First-principles data

AgAuI6Pb2 in Pm, monoclinic
functional: r²SCAN+rVV10
magnetization M: 0.0 μB/atom

AsLiSr in P-62m, hexagonal
functional: PBE
magnetization M: 0.0 μB/atom

ReO3-type iron(III) fluoride in Pm-3m, cubic
functional: HSE06
magnetization M: 0.0 μB/atom

LiP2Se6Ti in C2, monoclinic
functional: r²SCAN+rVV10
magnetization M: 0.0 μB/atom

KNi2F8 in P-1
functional: r²SCAN+rVV10
magnetization M: 0.3 μB/atom

CeRbSe4 in P4/nbm, tetragonal
functional: r2SCAN
magnetization M: 0.2 μB/atom

AuCsP2 in C2/m, monoclinic
functional: r²SCAN+rVV10
magnetization M: 0.0 μB/atom

Cl2O (dichlorine monoxide) in I4_1/amd, tetragonal
functional: r²SCAN+D4
magnetization M: 0.0 μB/atom